Simulation summary

| compound | symmetry | functional | result | measured |
|---|---|---|---|---|
| MgLi4Ge2S7 | Cc, No. 9 | hybrid DFT (HSE06) | theoretical direct gap E_g^dir 3.96 eV; theoretical band gap in the presence of spin-orbit coupling 3.83 eV | MgLi4Ge2S7 (monoclinic): band gap 4.12 eV |
| SnRb2AsH | P21/m, No. 11 | hybrid DFT (HSE06) | theoretical direct gap E_g^dir 1.09 eV; theoretical band gap in the presence of spin-orbit coupling 1.08 eV; theoretical spin-orbit-corrected direct band-gap energy 1.08 eV | - |
| C4H10N8NiS2 | C2/c | r2SCAN+rVV10 | theoretical direct gap E_g^dir 2.35 eV | - |
| rubidium niobium fluoride (RbNbF5) | C2/c, No. 15 | hybrid DFT (HSE06) | theoretical direct gap E_g^dir 2.30 eV | - |
| Rb6BrF5 | C2/m, No. 12 | r2SCAN+rVV10 | theoretical direct gap E_g^dir 5.45 eV | - |
| UHBr2 | P63/mmc | r2SCAN+rVV10 | theoretical direct gap E_g^dir 1.04 eV; theoretical band gap in the presence of spin-orbit coupling 0.80 eV | - |
| rubidium actinium plutonium telluride (Rb3Ac2PuTe6) | C2/m, No. 12 | hybrid DFT (HSE06) | theoretical direct gap E_g^dir 2.29 eV | - |
| CH5FO4PSc | P212121, No. 19 | hybrid DFT (HSE06) | theoretical direct gap E_g^dir 7.02 eV; theoretical band gap in the presence of spin-orbit coupling 7.02 eV | - |